First-principles data

r2SCAN run on V₃CrRu₄ (space group Pmmm, #47) finished: atomic volume = 13.4 A^3/atom
r2SCAN run on V6CoRu (space group Pm-3) finished: atomic volume = 12.8 A^3/atom
r2SCAN run on half-Heusler NbRuSb (space group F-43m) finished: atomic volume = 19.5 A^3/atom
r²SCAN+rVV10 run on CsAg₂IrCl₈ (space group P1̄, #2) finished: atomic volume = 26.4 A^3/atom
r²SCAN+rVV10 run on KSrInTe₃ (space group Cmcm, #63) finished: atomic volume = 37.5 A^3/atom
r2SCAN run on Nb₂Cr₄Zn₃C₃ (space group C2/c, #15) finished: atomic volume = 11.9 A^3/atom
r2SCAN run on Ti5VFe4 (space group P4/mmm) finished: atomic volume = 13.3 A^3/atom
r2SCAN run on LiAgPa₂S₆ (space group R3, #146) finished: atomic volume = 23.3 A^3/atom
r2SCAN run on Ca2Al7 (space group R-3m) finished: atomic volume = 20.1 A^3/atom
r2SCAN run on DyMoO4Br (space group P-1) finished: atomic volume = 17.6 A^3/atom
r2SCAN run on NiPtAu (space group I4mm, #107) finished: atomic volume = 14.6 A^3/atom
r²SCAN+U+rVV10 run on NiHfCl₆ (space group P3̄1c, #163) finished: atomic volume = 24.0 A^3/atom